tetragonal AgCsO (I4/mmm)
functional: DFT (LDA)
formation energy: -0.9 eV per atom

tetragonal Cu₂TaZn₃ (P4/mmm), neutral Cu on the Ta site (Cu_Ta), 24-site supercell
functional: GAM
density of states within about 0.4 eV of the Fermi level: 0.397 states/eV per atom

orthorhombic B₄Fe₃ (Immm)
functional: DFT (r2SCAN)
net magnetic moment: 0.7 μB per atom

cubic Co₄InO₈(001) surface (F4̄3m), film 4.1 angstroms in thickness
functional: HSE12
remark: doubtful: differences from other cells or methods may come from unequal k-meshes, smearings or other settings
calculated band gap: 2.4 eV

tetragonal AgF₆PdRb₂ (I4/mmm), Ba at the Rb position (Ba_Rb), 1 out of 6
functional: DFT (PBEsol)
lattice constant a: 6.166 Å
lattice constant c: 8.649 Å
mean distance from the doped site to its 12 nearest neighbours: 2.916 Å
change in volume per atom: 1.754 %

TaNb2MoAs4 (P1)
functional: DFT (LDA)
density of states within about 0.4 eV of the Fermi level: 0.401 states/eV per atom

trigonal C₂CsPtRb (P3m1)
functional: DFT (r2SCAN)
volume: 28 Å³ per atom

Hf2TaGe6 (C222), neutral Hf vacancy, 36-atom cell, from the pure elements
functional: r²SCAN+SOC
remark: doubtful: it includes the strain energy of another functional's geometry
formation energy: 3.6 eV